crystal  space group  system  method  remark  result  measured
(001)-oriented orthorhombic barium metagermanate surface  -  19.3 Å film  DFT (LDA)  -  electron affinity 2.17 eV  -
YInAlGaO6  R3  Sn_In defect, 1 in 4  HSEsol  -  calculated widest gap near the Fermi level 2.707 eV; calculated gap between filled and empty levels 0.654 eV; largest spin moment on one atom 0.174 μB  -
KNi2Se2  I4/mmm  (100) surface, 5.8 Å film  DFT (PBEsol)  -  mean distance to the nearest neighbour 2.473 Å; distance between the film's outermost nuclei 4.366 Å; shortest distance between two atoms 2.215 Å  -
NaCl-type yttrium monosulphide  -  -  DFT (r2SCAN)  -  density of states within about 0.2 eV of the Fermi level 0.438 states/eV per atom; mean Fermi velocity 9.033 10⁵ m/s  -
GeSe  Pnma  neutral Ge vacancy, under +2% of biaxial strain in the (100) plane, 32-atom cell, Se-rich  rVV10  -  defect formation energy 1.24 eV  -
(010)-oriented SnGeO4 surface  Cmmm  13.1 Å film  SevenNet-0 (machine-learned potential)  -  surface energy 0.92 J/m²  -
TiTa  Cmmm  (010) surface, 9.2 Å film  DFT (PBEsol)  -  calculated band gap 0.00 eV  -
rock-salt LaSe  Fm-3m  (001) surface, 9.2 Å film  BLYP  doubtful: it includes the strain energy of another functional's geometry  surface energy 0.36 J/m²  -
(010)-oriented GaAlB2N4 surface  Cm  7.1 Å film  PBE+D3(BJ)  -  calculated smallest direct gap 2.126 eV  -
(100)-oriented TiTaO4 surface  I-4m2  7.9 Å film  DFT (PBEsol)  doubtful: it includes the strain energy of another functional's geometry  surface energy 0.82 J/m²  -
Sb2Se2Te  -  atomically thin sheet  DFT (PBEsol)  -  calculated widest gap near the Fermi level 0.751 eV; calculated gap between filled and empty levels 0.751 eV  -
Ni4Fe3Pt  I4/mmm  -  EAM (force field)  -  transverse speed of sound in a polycrystal 2.275 km/s; elastic Debye temperature 340.1 K  -
GeSi2O6  C2  V_Ge[0] defect, 36-atom cell  DFT (PBE)  -  net spin moment of the cell 4 μB; largest spin moment on one atom 0.536 μB  -
(010)-oriented HfSnS4 surface  Pc  12.6 Å film  AM05  -  electron affinity 5.33 eV  -
clinopyroxene MgGeO3  C2/c  (001) surface, 5.1 Å film  PW91  -  electron affinity 3.38 eV  -
AuCrO2  C2/m  Cr_Au[0] defect, 32-atom cell, from the pure elements  DFT (LDA)  -  defect formation energy -0.41 eV  -
Sn2GeSi  P-4m2  -  PET-MAD-S 1.6 (machine-learned potential)  -  shear modulus (Hill average) 24.39 GPa; Young's modulus (Hill average) 63.60 GPa; elastic constant C11 91.39 GPa; elastic constant C12 28.12 GPa; elastic constant C13 43.13 GPa; elastic constant C33 74.97 GPa  -
corundum-type In2O3  R-3c  (0001) surface, 7.3 Å film  HSE06@PBE  -  electron affinity 4.90 eV  In2O3 (Ia-3): electron affinity = 4.45 eV
Ti2AlN  P63/mmc  Sn substituting for Ti, 1 in 16  DFT (PBE)  doubtful: it includes the strain energy of another functional's geometry  substitution energy 4.32 eV  -
RuPd2Bi3  R-3c  -  PET-OMat-S (machine-learned potential)  -  shear modulus (Hill average) 31.70 GPa; Young's modulus (Hill average) 85.25 GPa; elastic constant C11 126.2 GPa; elastic constant C12 85.58 GPa; elastic constant C13 63.67 GPa; elastic constant C33 145.5 GPa  -
(101)-oriented CsMn2P2 surface  I4/mmm  3.6 Å film  PET-OMat-S (machine-learned potential)  -  surface energy 0.77 J/m²  -
(110)-oriented TaVC2 surface  P4/mmm  10.8 Å film  DFT (r2SCAN)  doubtful: it includes the strain energy of another functional's geometry  surface energy 1.47 J/m²  -
In2GaAlO6  P-6m2  Ga_In[0] defect, 30-atom cell  DFT (r2SCAN)  -  mean outward shift of the defect site's first shell of neighbours -0.133 Å; largest shift of a host atom 0.134 Å  -
InGaBN3  P63/m  -  rev-vdW-DF2  -  volume 14.0 Å³ per atom  -
WGeSi  C2/m  As_Ge defect, 1 in 12  DFT (PBEsol)  -  substitution energy 0.36 eV  -
low cristobalite (silicon dioxide)  -  (100) face, 12.7 Å film  optB86b-vdW  -  electron affinity 5.20 eV  SiO2 (amorphous): electron affinity = 0.9 eV (298 K)
(100)-oriented PtNiSi2 surface  Pmn2_1  5.3 Å film  DFT (PBEsol)  -  work function 4.76 eV  -
TiV3O8  Cmmm  N substituting for O (site 3 of 3), 1 in 16  DFT (r2SCAN)  -  substitution energy 3.19 eV  -
(100)-oriented matlockite PbFCl surface  -  10.2 Å film  DFT (LDA)  -  electron affinity 3.27 eV  -
Ti2CoNiSi8  Cmmm  Si_i[0] defect, 24-atom cell  DFT (PBE)  -  largest shift of a host atom 0.077 Å  -
Hf3VO8  Cm  -  SevenNet-0 (machine-learned potential)  -  volume 14.1 Å³ per atom  -
sodium lanthanum oxide (NaLaO2)  I4_1/amd  (001) face, 8.5 Å film  DFT (PBEsol)  -  electron affinity 1.22 eV  -